Simulation summary

| Formula | Space group | System | Theory | Result |
|---|---|---|---|---|
| Al12Pd12PtV | R-3, #148 | - | DFT (PBE) | lattice constant a 15.77 Å; lattice constant c 5.355 Å |
| Ni3Fe5 | C2, #5 | -1.5% uniaxial strain along [010] | DFT (PBEsol) | lattice constant a 4.890 Å; lattice constant b 14.48 Å; lattice constant c 2.453 Å; density 8.711 g/cm³; mean distance to the nearest neighbour 2.428 Å; shortest distance from Fe to its first shell of neighbours 2.409 Å |
| ZrNiC2 | Pnma | - | DFT (PBE) | lattice constant a 5.575 Å; lattice constant b 4.511 Å; lattice constant c 6.353 Å |
| NbTi3N4 | R-3m, #166 | - | DFT (PBEsol) | lattice constant a 2.995 Å; lattice constant c 59.29 Å; density 6.328 g/cm³; mean distance to the nearest neighbour 2.113 Å; shortest distance from Nb to its first shell of neighbours 2.186 Å; longest distance from Nb to its first shell of neighbours 2.189 Å |